Computed values

With PBE0-D3(BJ)//ωB97X-D3(BJ), we obtain for the ligand-exchange pathway from WOCl₄ + Ga(CH₃)₃ to WO(CH₃)Cl₃ + Ga(CH₃)₂Cl in the gas phase (remark: not checked against measurements) a ΔH of reaction at 298 K of -47.9 kJ/mol.

Calculations on the reaction Ru(Me-amd)2(CO)2* → Ru(Me-amd)2(CO)* + CO* on Ru(0001) precovered with 4.4 C2H5 per nm² (1.59 nm² cell, Me-amd: N,N'-dimethylacetamidinate) with harmonic transition-state theory on r2SCAN+rVV10//rev-vdW-DF2 (remark: the same calculation in rev-vdW-DF2 missed its lab check on clean surfaces' barriers; the barrier may be too high, as the path starts above the reactants' lowest state; the layer rearranges into a higher form than its reference, and a lower one may exist; the search may have missed a lower arrangement of the layer; may be too fast, as any rise to the separated fragments isn't counted) yield a log10 γ (reaction probability per gas-phase collision with the surface, no blocking by the layer, 300 °C) of 0.0.

With r2SCAN-D4//ωB97X-D3(BJ), we obtain for an intermediate along the gas-phase ligand metathesis IrF₆ + Al(N(CH₃)₂)3 → Ir(N(CH₃)₂)F₅ + Al(N(CH₃)₂)2F (quartet, whose only reacting bonds are the old Al-N and the new Al-F) (remark: not checked against measurements; spin-contaminated; strong spin-orbit coupling is left out) an enthalpy relative to the separated reactants at 298 K of -360.1 kJ/mol.

With r²SCAN, we obtain for a freestanding nanowire (growth direction [101̄0], diameter 1.66 nm) of MoP (molybdenum phosphide) (P6̄m2, hexagonal) (84 atoms/cell, cell formula Mo₄₂P₄₂, 300 K, I ∥ wire axis) (remark: not checked against measurements; magnetic here, unlike the bulk, perhaps spuriously; functionals differ widely on its moments) a ballistic conductance of 4.03 G₀, a ballistic electrical conductance divided by cross-section area of 0.145 ×10¹⁵ S/m², a ballistic conductance per unit area normalised by its bulk value of 0.244, a σ/σ_bulk in the constant relaxation time approximation with τ = τ_bulk of 0.0357 and a majority-spin ballistic conductance fraction G_maj/(G_maj + G_min) of 52 %.

Calculations on an H atom (of a hydroxyl; nearest O at 0.969 and 1.99 Å; its O has Ga at 1.96 Å (which has 5 O), Zn at 2.06 Å (3 O)) at interstitial H (charge -1; as a hydroxyl; nearest metals Zn at 2.5 Å, Ga at 2.5 Å, Ga at 2.6 Å, Zn at 2.9 Å and Ga at 3.1 Å) in amorphous multicomponent oxide with In, Ga and Zn cations in a mole ratio of 1:2:1 with HSE06 on r2SCAN geometries (remark: such values missed their lab check, which had only other elements; a learned potential made the glass; it may ionize in a larger cell; metals trap two of the electrons, and in HSE06 such forms are almost never as stable as charge +1; includes a lasting rearrangement of the glass) yield a C_Q (e²qQ/h) of ²H of 0.283 MHz and an EFG tensor asymmetry of 0.02.

With PBEsol on r2SCAN+rVV10 geometries, we obtain for a ferroelectric Pca2_1 Hf₀.₅Zr₀.₅O₂(001) film sandwiched between O-terminated RuO₂(100) electrodes under short-circuit conditions (8 cation planes thick, ordered alloy, rutile RuO2 strained to fit the film, abrupt single-domain model, polarization counted from cubic fluorite, with 1 O removed for each outermost cation at its top interface, at the bottom electrode) (remark: the same calculation in r2SCAN+rVV10 missed its lab check; an electrode reconstructed; sensitive to spin; includes any change in the interface's bonding) a ΔΦB for electrons (P away from electrode − P toward electrode) of 1.56 eV.

Calculations on a substitutional In atom paired with a substitutional In atom (In_Si–In_Si) in c-Si (total magnetic moment 0 μB for q = 0 and 1 μB for q = -1) with DD-r2SCAN (remark: such barriers missed their lab check, and real ones can be far lower) yield a Marcus barrier for conduction-band electron capture by the 0 charge state of 0.08 eV and a hole capture barrier from Marcus theory (initial charge state -1) of 0.47 eV.

With rev-vdW-DF2, we obtain for an adlayer of OH on Al/Cu-terminated θ-CuAl2(101) (1.41 nm² cell) (remark: not checked against measurements; the surface itself rearranges; at best metastable in rev-vdW-DF2; may be far too high, as forms that rebuild the surface were set aside) a ΔEf per adsorbate at 12.1 nm^-2 vs. H₂O(g) and H₂(g), mean of -1.28 eV.

With HSE06 on r2SCAN geometries, we obtain for an O atom (bonded to 1 Ga and 3 Zn at 1.92 to 2.01 Å) in amorphous oxide of Ga and Zn in the atomic ratio 1:2 (undefected host, quenched structure no. 7) (remark: such values missed their lab check; a learned potential made the glass) a ¹⁷O quadrupole coupling constant (C_Q) of 1.97 MHz.

With r2SCAN+rVV10 with PBEsol's Born charges and ε∞, we obtain for Ca/Hf co-doped SrTiO₃ perovskite (1 Ca replacing Sr and 1 Hf replacing Ti per 8 f.u.) (single SQS cell clamped at its stress-free shape and volume, P1 space group, pseudocubic setting with a ≤ b ≤ c, one domain, T = 0 K) (remark: this method missed its lab check; the perovskite cell's tilts and polarity may come from its cation order; functionals disagree over twofold along one direction; the cell is polar, so this may be a frozen ferroelectric's response; omits the quantum motion that keeps real SrTiO3 non-polar) a lowest principal static dielectric constant of 79.3, a middle principal value of the diagonalised static permittivity tensor of 127 and a largest principal static dielectric constant of 166.

With RPBE on rescaled rev-vdW-DF2 geometries, we obtain for the inward F diffusion step at the NiSi(111) surface terminated by Ni and Si (axes b < a < c, 1.3 F atoms/nm², from its most stable site on the surface to that up to 2.15 Å deep) (remark: not checked against measurements; a whole plane shifted sideways, so it may depend on the slab's size; the saddle leads to a state with a displaced host atom) an overall activation energy (no ZPE) of 3.68 eV.

With HSE06, we obtain for Cr replacing Ga (Cr_Ga) in zinc-blende GaAs (F4̄3m, cubic) (charge 0, spin 3/2, about C3v symmetry, nucleus: As with 3 Ga at 2.44 to 2.47 Å and 1 Cr at 2.46 Å, 2.46 Å from the atom with the most spin, mean of 3 alike) an eQV_zz/h at the ⁷⁵As nucleus of -44.8 MHz, an asymmetry parameter of the electric-field-gradient (EFG) tensor of 0.05, a local spin population from Voronoi analysis of -0.145 electrons, a s contribution to the site's PAW-sphere spin magnetisation of -0.009 electrons, a net p-electron spin within the atom's projector augmented-wave sphere of -0.102 electrons and a d-projected spin magnetization within the atom's PAW sphere of 0.007 electrons.

With DD-PBE0 on HSE06 geometries, we obtain for Y replacing Al paired with Zr replacing Al (Y_Al–Zr_Al) in wurtzite AlN (charge 0, spin 1/2, about Cs symmetry, nucleus: Al with 4 N at 1.86 to 1.90 Å, 3.21 Å from the atom with the most spin, mean of 2 alike) (remark: the sign means little, as η is near 1) a ²⁷Al quadrupolar coupling constant of 2.12 MHz.

With rev-vdW-DF2//r2SCAN+rVV10, we obtain for the reaction O-H* + MgCp2 → O-Mg(C5H5)* + CpH (first ligand exchange) on OH-covered a-SiO₂ with 4.1 OH sites per nm² (periodic cell with a 1.45 nm² cross section) (remark: not checked against measurements; one patch of a glass that a learned potential made; the reference surface relaxed to a lower form) a reaction energy after byproduct desorption, relative to the separated reactants of -0.90 eV, an E(separated products) − E(separated reactants) at the best site found of -0.96 eV, an E(adsorbed products before desorption) − E(separated reactants) of -1.53 eV and a desorption energy of the gas-phase product of 0.62 eV.

Calculations on In replacing Hf paired with the H interstitial (In_Hf–Hᵢ) in monoclinic HfO₂ (P2₁/c, monoclinic) (spin magnetic moments of 1 and 0 μB in charge states -1 and -2, respectively, metastable in charge state -1) with HSE06 (remark: one charge is never the lowest (negative U); the pair isn't bound at some charges) yield a (−/2−) double acceptor level above the valence band of 2.89 eV and a (−/2−) double acceptor level below the conduction band of 2.83 eV.

Calculations on a primary Al recoil in AlAs (aluminum arsenide) (F4̄3m, cubic) (144-atom simulation box at 0 K, individual trajectory at recoil energy 17.2 eV, 4 bonded As neighbours, impulse along [1 1 0.17] at 28° to the direction towards one of them, Al atom 4.0 Å forward along the recoil axis and 0.5 Å off it) with r2SCAN molecular dynamics yield a distance between the recoiling atom and its original site 4.09 fs into the recoil of 0.45 Å, a distance between the recoiling atom and its original site 5.14 fs into the recoil of 0.56 Å, a distance between the recoiling atom and its original site 7.34 fs into the recoil of 0.78 Å, a distance between the recoiling atom and its original site 11.14 fs into the recoil of 1.10 Å, a distance between the recoiling atom and its original site 17.21 fs into the recoil of 1.47 Å and a distance between the recoiling atom and its original site 24.36 fs into the recoil of 1.87 Å.

Calculations on a Ga atom (neighbours O at 1.87, 1.89, 1.90 and 1.93 Å; H at 1.86 Å; nearest metal In at 3.12 Å; 1.86 Å from the defect) at an O vacancy holding one H (charge -1; as H on metal; the missing O was bonded to 2 In and 1 Ga; nearest metals Ga at 1.9 Å, In at 2.1 Å, In at 2.3 Å, In at 3.2 Å and Ga at 3.3 Å) in amorphous In-Ga oxide (In:Ga = 2:1) with r2SCAN ΔSCF (remark: not checked against measurements; a learned potential made the glass; metals trap two of the electrons, and in HSE06 such forms are almost never as stable as charge +1; without the cell's charged background, about 0.2 eV higher per unit of positive charge) yield a Ga 2p core-level binding energy shift relative to the Ga average in the defect-free film of -0.07 eV.

With RPBE//rev-vdW-DF2, we obtain for the dissociation of adsorbed CH₃OH to adsorbed CH₃O and H on Rh(211) with 1.7 preadsorbed acetylacetonate ligands per nm² (1.78 nm² cell, acac: acetylacetonate) (remark: the barrier may be too high, as the path starts above the reactants' lowest state; any barrier to entering the layer is left out) an apparent activation barrier, referenced to the gas-phase reactant of 0.72 eV.

Calculations on a rearranged configuration of clean monoclinic ZrO₂(001) after F-for-O substitution (0.9 O nm⁻², 2 F per O) (lateral cell area of 1.07 nm²) with HSE06//r2SCAN+rVV10 (remark: a rebuilt layer, which a real surface needn't reach) yield a valence-band maximum (VBM) of the upper half-slab on the absolute vacuum scale of -8.58 eV and a conduction band edge of the slab's upper half on the absolute (vacuum) scale of -2.98 eV.

Calculations on polar orthorhombic HfO₂ (space group Pca2_1) with 3.12% of the cations replaced by Sr and 3.12% by W (zero stress, one Hf₃₀SrWO₆₄ special quasirandom structure (SQS)) with PBEsol (remark: not checked against measurements) yield a B_VRH of 204 GPa and a Hill-averaged shear modulus of 106 GPa.

Calculations on S replacing O (S_O) in HfZrO₄ (hafnium zirconium oxide) (Pc, monoclinic) (polar orthorhombic phase, Hf and Zr in alternate (001) planes, charge +3, spin 1/2, on the O site with 2 Hf and 1 Zr at a mean 2.11 Å, about C1 symmetry, nucleus: Hf with 7 O at 2.06 to 2.35 Å and 1 S at 2.97 Å, 2.97 Å from the atom with the most spin) with PBEsol on HSE06 geometries (remark: this charge is never the stable one) yield a local spin population from Voronoi analysis of 0.002 electrons.

Calculations on a Ga atom (bonded to 5 O at 1.82 to 2.34 Å) in amorphous oxide of In and Ga in the atomic ratio 1:5 (undefected host, quenched structure no. 4) with HSE06 on r2SCAN geometries (remark: such values missed their lab check; a learned potential made the glass; the sign means little, as η is near 1) yield a nuclear quadrupole coupling constant C_Q of ⁷¹Ga of 29.3 MHz.

With DD-r2SCAN, we obtain for Sn replacing In paired with a missing Zn atom (Sn_In–v_Zn) in InGaZnO₄ (indium gallium zinc oxide) (P2/m, monoclinic) (cation-ordered model, 6-fold O-coordinated In site, mean neighbour distance 2.19 Å, spin moment 1 μB at charge 0 and 0 μB at charge -1) (remark: one charge is never the lowest (negative U); such values missed their lab check) a 0 K emission peak width (FWHM) for capture of a CBM electron by the 0 charge state of 0.49 eV.

With PBEsol on r2SCAN+rVV10 geometries, we obtain for Na/Nb co-doped BaTiO₃ perovskite (1 Na replacing Ba and 1 Nb replacing Ti per 8 f.u.) (single quasirandom supercell, fully relaxed at zero pressure, R3m phase, pseudocubic lattice parameters a ≤ b ≤ c) (remark: not checked against measurements) an average Born effective charge of O along the a axis of -3.01 e, a mean Born effective charge Z*bb of O of -3.01 e and a mean oxygen Born dynamical charge along c of -3.01 e.

Calculations on the reaction iPr-amd* → CH3CH(CH3)NCCH3* + CH3CH(CH3)N* on Co/Si-terminated CoSi2(110) (iPr-amd: N,N'-diisopropylacetamidinate) with r2SCAN+rVV10//rev-vdW-DF2 (remark: not checked against measurements) yield a ΔE_rxn (species adsorbed separately) of -1.13 eV.

With r²SCAN, we obtain for Fe at the coincidence interface of Ru(0001) with Ti-terminated TiN(111) (one solute atom per 1.01 nm², matched at 16:13 surface cells, rotated by 13.9°, TiN strained by 0.3% and 0.3%) (remark: this method missed its lab check; an idealized interface, with no sites tried inside the TiN; the conductor would break within itself first) a change in ideal work of separation per segregant atom, Rice-Wang thermodynamic model, segregant on the Ru fracture surface (negative if embrittling) of -0.26 eV and a solute-induced change in work of separation, with the solute on the Ru side after fracture of -0.04 J/m².

With optB86b-vdW, we obtain for a bilayer of GaSe-type GaInTe2 (Te-Ga-In-Te from the bottom) on GaSe-type GaInTe2 (Te-In-Ga-Te from the bottom) in AbbA AccA stacking (stacking written from the bottom layer up, anion sites capitalized) (remark: not checked against measurements; sensitive to the choice of valence shells) an energy relative to AbbA BaaB stacking of 98.54 meV per unit cell and a vdW gap d_vdW (atomic plane to atomic plane) of 4.204 Å.

With optB88-vdW//rev-vdW-DF2, we obtain for the reaction AlH3(N(CH3)3)* → AlH3* + N(CH3)3* on Al-terminated γ-TiAl(110) precovered with 7.3 Br per nm² (simulation cell of 1.37 nm² in the surface plane) (remark: the same calculation in rev-vdW-DF2 missed its lab check on clean surfaces' barriers; the layer has a lower arrangement that the search missed; the barrier may be too high, as the path starts above the reactants' lowest state; the saddle has no imaginary mode on a rigid slab; the surface itself rearranges; counts from the reactant's rearranged layer; the top may be too high, as its layer is in a higher form than the reactant's; may include a further rebuilding of the surface) a change in transition-state energy from the clean surface, with both energies relative to the gas of 0.01 eV.

Calculations on a single Cr adatom on the Ta(110) surface with transition-state theory on RPBE with r2SCAN+rVV10's prefactor (remark: the same calculation in r2SCAN+rVV10 missed its lab check on barriers) yield a hopping rate per path in the easiest direction at 25 °C of 2.4e+07 s⁻¹, a hopping rate per path in the easiest direction at 100 °C of 2.3e+08 s⁻¹, a hopping rate per path in the easiest direction at 250 °C of 3e+09 s⁻¹ and a hopping rate per path in the easiest direction at 400 °C of 1.3e+10 s⁻¹.

With RPBE, we obtain for PtAl2 (Fm-3m) (fluorite-type structure, in tension along [211], other stresses relaxed) (remark: the same calculation in r2SCAN missed its lab check; in r2SCAN an instability sets in before the peak) an ideal tensile strength (ITS, first local maximum in true stress) of 6.68 GPa.

With LAK on r2SCAN geometries, we obtain for an O atom (of a hydroxyl; neighbours Ga at 2.00 Å (which has 6 O), In at 2.14 Å (6 O); H at 0.979 Å; 0.98 Å from the defect) at interstitial H (charge +1; as a hydroxyl; nearest metals Ga at 2.5 Å, In at 2.5 Å, Ga at 2.7 Å, In at 2.7 Å and Ga at 3.0 Å) in amorphous oxide of In and Ga in the atomic ratio 3:1 (remark: such values missed their lab check; a learned potential made the glass; includes a lasting rearrangement of the glass; the sign means little, as η is near 1) a ¹⁷O quadrupole coupling constant (C_Q) of 5.51 MHz and an EFG tensor asymmetry of 0.93.

Calculations on the B self-interstitial (Bᵢ) in BN (F4̄3m, cubic) (charge +1, D2d symmetry, local vibrational mode: the 2nd highest of 2, degenerate) with r²SCAN yield a fraction of the mode's kinetic energy localized on the defect's B atom of 0.51, a fraction of the mode's kinetic energy on one N atom 1.42 Å from the defect B atom of 0.23, a fraction of the mode's kinetic energy on one N atom 1.43 Å from the defect B atom of 0.17 and an angular deviation from ⟨110⟩ of the motion of the boron atom in the defect of 1 deg.